## Ga vacancy containing 3 extra H near the interface of an amorphous SiO2 film on amorphous InGaZnO4, z = 2.6 Å into amorphous InGaZnO4, with z = 0 at interface 1
TASK results
remark: one site in one model; a metastable level in HSE06; the glass itself may hold the carrier; the passivant doesn't stay bonded at the defect; includes a wider rearrangement of the stack; an unsure charge correction; the same calculation in HSE06 missed its lab check
thermodynamic transition level ε(+5/+4) relative to the valence band maximum of amorphous InGaZnO4: 0.30 eV

## an O vacancy with added NH near the interface of amorphous Al2O3 on amorphous InGaZnO4, 6.4 Å into the amorphous InGaZnO4 from interface 1
HISS results
remark: one site in one model; the passivant doesn't stay bonded at the defect; the defect moves or rebonds away from this site; includes a wider rearrangement of the stack; an unsure charge correction; its depth differs with its charge; the same calculation in HSE06 missed its lab check
thermodynamic transition level ε(+6/+4) relative to the valence band maximum of amorphous InGaZnO4: 1.53 eV

## Mg on Ga's site near the interface of amorphous HfO2 on amorphous InGaZnO4, 3.1 Å into the amorphous InGaZnO4 from interface 1
TASK results
remark: one site in one model; the glass itself may hold the carrier; includes a wider rearrangement of the stack; involves a charge at which the stack's own anions bond to each other; the same calculation in HSE06 missed its lab check
thermodynamic transition level ε(+1/-1) relative to the valence band maximum of amorphous InGaZnO4: 0.64 eV